First-principles data

Crystal  Space group  System  Functional  Remark  Calculated electronic band gap [eV]
C<sub>34</sub>H<sub>44</sub>  P-1, No. 2  1 GPa  LDA  -  1.47
Hg<sub>7</sub>S<sub>5</sub>SeTe  R3m, No. 160  -  HSE06  -  0.00
NbMn<sub>3</sub>Ga<sub>2</sub>C<sub>2</sub>  P3m1, No. 156  spin-paired calculation  r²SCAN  -  0.00
Zn<sub>7</sub>PbSe<sub>7</sub>Te  P3m1, No. 156  -  r²SCAN  -  0.50
Pd4Ni3Sn2  C2/m  -  HISS  -  0.00
Ni3Cd  I4/mmm  spins ferromagnetic  AM05  -  0.00
Nb<sub>2</sub>Ti<sub>3</sub>V<sub>4</sub>  P-3m1, No. 164  -  MS-B86bl  -  0.00
NbAlCo  P6<sub>3</sub>/mmc, No. 194  keeping the NbRuCo lattice  AM05  -  0.00
BiAs2Te3  P-3m1  -  sX-LDA  -  0.00
In<sub>2</sub>Al<sub>4</sub>P<sub>3</sub>Bi<sub>3</sub>  P3m1, No. 156  -  HSE06  doubtful  0.25
HgMg<sub>4</sub>S<sub>5</sub>  I-4, No. 82  uniaxially strained by +1.5% along [110]  HSE06  -  3.42
SnVPt<sub>2</sub>Se<sub>8</sub>  P2/m, No. 10  -  PBEsol  -  0.00
Mn<sub>3</sub>S<sub>2</sub>Te  P6<sub>3</sub>mc, No. 186  -  r²SCAN  -  0.26
Ac2HfN2O2  I4/mmm  -  revPBE0  -  2.84
TaRuCo2  P4/mmm  +2.4% uniaxial strain along [100], other dimensions held  PBEsol  -  0.00
C<sub>26</sub>H<sub>26</sub>I<sub>2</sub>N<sub>2</sub>S<sub>3</sub>  P-1, No. 2  -  DSH  -  1.99